First-principles data

At the r²SCAN level, a neutral Ru antisite on the Mg site (RuMg) in MgTaRuCo (F-43m) (32-atom cell) shows a density of states within about 0.4 eV of the Fermi level of 0.368 states/eV per atom, a spin polarisation near the Fermi level of 13.25 %, a net spin moment of the cell of 3.862 μB and a largest spin moment on one atom of 1.075 μB. At the GGA-PBEsol level, a neutral Sr vacancy in SrPdIn (P31m) (27-atom cell) shows a density of states within about 0.4 eV of the Fermi level of 0.535 states/eV per atom. At the DFT-LDA level, SrCaPdNiAs4 (P1) shows a density of states within about 0.4 eV of the Fermi level of 0.386 states/eV per atom. At the GGA-PBEsol level, a Pt substitutional on Au (PtAu) in Zr2AuAg (I4/mmm) (1 in 8) shows a density of states within about 0.4 eV of the Fermi level of 0.931 states/eV per atom. According to r2SCAN+SOC, W2Mo7Pt3 (Pm) has a density of states within about 0.4 eV of the Fermi level of 0.789 states/eV per atom. According to GGA-PBEsol, Pt2Au4GaSn5 (P1) (far pair) has a density of states within about 0.4 eV of the Fermi level of 0.396 states/eV per atom and an interaction energy of the pair (negative for attraction) of -0.026 eV. At the r2SCAN+rVV10 level, a Li substitutional on Zn (LiZn) (next to 3 Pd) in Ba4PdCuZn2 (P-6m2) (1 in 8) shows a density of states within about 0.4 eV of the Fermi level of 0.830 states/eV per atom. According to N12, Ca2PdAu (P4/mmm) has a density of states within about 0.4 eV of the Fermi level of 0.462 states/eV per atom. According to MS1, La8Sn5P (I-4) has a density of states within about 0.4 eV of the Fermi level of 0.680 states/eV per atom. According to vdW-DF2, a neutral W vacancy (Vac_W) in V2WSi6 (C222) (36-atom cell) has a density of states within about 0.4 eV of the Fermi level of 0.410 states/eV per atom. At the r2SCAN-L level, MgRh6Si4 (P-6m2) shows a density of states within about 0.4 eV of the Fermi level of 0.388 states/eV per atom. At the DFT-LDA level, a neutral Sc vacancy (VSc) in ScPdNi4 (F-43m) (24-atom cell) shows a density of states within about 0.4 eV of the Fermi level of 1.528 states/eV per atom. According to GGA-PBEsol, Fe2Pd5Pt (I4/mmm) has a density of states within about 0.4 eV of the Fermi level of 1.062 states/eV per atom, a spin polarisation near the Fermi level of -48.00 %, a largest spin moment on one atom of 3.232 μB, a magnetocrystalline anisotropy (positive for an easy axis) of 0.101 meV/atom, a magnetocrystalline anisotropy per volume (positive for an easy axis) of 1.158 MJ/m³ and an orbital moment of the most magnetic element of 0.081 μB. According to HSE, a Nb substitutional on Ta (NbTa) in TaAu4 (I4/mmm) (1 in 5) has a density of states within about 0.4 eV of the Fermi level of 0.368 states/eV per atom. According to HSE, a P substitutional on S (PS) in NiAs-type titanium monosulfide (1 in 18) has a density of states within about 0.4 eV of the Fermi level of 0.365 states/eV per atom. At the DFT-LDA level, BaSrSb2H2 (P1) shows a density of states within about 0.4 eV of the Fermi level of 0.114 states/eV per atom. At the r2SCAN+rVV10 level, CrCu7 (Fm-3m) shows a density of states within about 0.4 eV of the Fermi level of 0.324 states/eV per atom, a spin polarisation near the Fermi level of -8.72 % and a largest spin moment on one atom of 3.534 μB. According to GFN1-xTB (tight binding), Si2CGe (Cm) has a density of states within about 0.4 eV of the Fermi level of 0.120 states/eV per atom. At the r²SCAN level, Hf2ZrNi (P4/mmm) shows a density of states within about 0.4 eV of the Fermi level of 0.923 states/eV per atom. According to r²SCAN, LaAg2AlIn (P4/mmm) has a density of states within about 0.4 eV of the Fermi level of 0.582 states/eV per atom. According to GGA-PBEsol, Mo substituting for Ir in L12 TiIr3 (Pm-3m) (1 in 24) has a density of states within about 0.4 eV of the Fermi level of 0.752 states/eV per atom. According to r²SCAN, a Fe substitutional on Cu (FeCu) in Cu2Cr3SbS8 (R-3m) (1 in 4) has a density of states within about 0.4 eV of the Fermi level of 0.179 states/eV per atom, a spin polarisation near the Fermi level of -50.87 %, a net spin moment of the cell of 21.01 μB and a largest spin moment on one atom of 3.364 μB. According to SG4, Ti5Mo3 (Pmm2) has a density of states within about 0.4 eV of the Fermi level of 1.460 states/eV per atom. At the r²SCAN level, a Ge substitutional on Sn (GeSn) (site 2 of 3) in La2Pt3AgSn4 (P-4m2) (1 in 16) shows a density of states within about 0.4 eV of the Fermi level of 0.427 states/eV per atom.